{"compound": "Ru₂Co₅", "space_group": "R3̄m", "method": "DFT-PBEsol", "remark": "without LO-TO splitting", "highest optical phonon frequency at Γ [cm⁻¹]": 275}
{"compound": "ZnCN₂", "space_group": "R3̄m", "method": "DFT-PBEsol", "remark": "without LO-TO splitting", "highest optical phonon frequency at Γ [cm⁻¹]": 2073}
{"compound": "Sc₄Ru₃Ga", "space_group": "R3̄m", "method": "DFT-PBEsol", "remark": "without LO-TO splitting", "highest optical phonon frequency at Γ [cm⁻¹]": 270}
{"compound": "SrCo2Sb2", "space_group": "I4/mmm", "method": "PET-OMat-S (machine-learned potential)", "remark": "without LO-TO splitting", "highest optical phonon frequency at Γ [cm⁻¹]": 231}
{"compound": "CePtZn", "space_group": "Pnma", "method": "PET-OMat-S (machine-learned potential)", "remark": "without LO-TO splitting", "highest optical phonon frequency at Γ [cm⁻¹]": 173}
{"compound": "Sc2BiSe", "space_group": "R3m", "method": "PET-OMAD-S (machine-learned potential)", "remark": "without LO-TO splitting", "highest optical phonon frequency at Γ [cm⁻¹]": 245}
{"compound": "Ca₂LaGa₆", "space_group": "P6/mmm", "method": "PET-MAD-S 1.6 (machine-learned potential)", "remark": "without LO-TO splitting", "highest optical phonon frequency at Γ [cm⁻¹]": 233}
{"compound": "Y6In2C", "space_group": "Fm-3m", "method": "MACE-MPA-0 (machine-learned potential)", "remark": "without LO-TO splitting", "highest optical phonon frequency at Γ [cm⁻¹]": 394}
{"compound": "Hf₄CoBi₂", "space_group": "I4/mcm", "method": "PET-OMat-S (machine-learned potential)", "remark": "without LO-TO splitting", "highest optical phonon frequency at Γ [cm⁻¹]": 262}
{"compound": "TiTa₂C₂", "space_group": "C2/c", "method": "DFT-PBEsol", "remark": "without LO-TO splitting", "highest optical phonon frequency at Γ [cm⁻¹]": 727}
{"compound": "HfZrGe2", "space_group": "Pmc21", "method": "DFT-PBEsol", "remark": "without LO-TO splitting", "highest optical phonon frequency at Γ [cm⁻¹]": 261}
{"compound": "SnSb3Te6", "space_group": "Cm", "method": "rVV10", "remark": "without LO-TO splitting", "highest optical phonon frequency at Γ [cm⁻¹]": 153}